Calculated properties

crystal; space group; case; functional; remark; formation energy [eV/atom]
CrHfN2; I41/amd; -; DFT-LDA; -; -1.36
inverse Heusler Fe2CoGe; -; -; DFT (PBEsol); -; -0.21
tetragonal WNi3; P4/mmm, No. 123; -; DFT (PBEsol); -; 0.03
monoclinic Sr2CaIn2Sb4; C2/m, No. 12; -; MACE-MPA-0 (machine-learned potential); -; -0.67
Y2SnGe; Amm2; 3 + 3 superlattice; DFT (PBEsol); -; -0.89
monoclinic RbScSeS; Pc, No. 7; superlattice period 2 + 2; DFT (PBEsol); -; -1.68
tetragonal MoCo2Al3; P4/mmm, No. 123; -; DFT-LDA; doubtful: it includes the strain energy of another functional's geometry; -0.47
CrZrTaC3; Imm2; -; SevenNet-0 (machine-learned potential); -; -0.39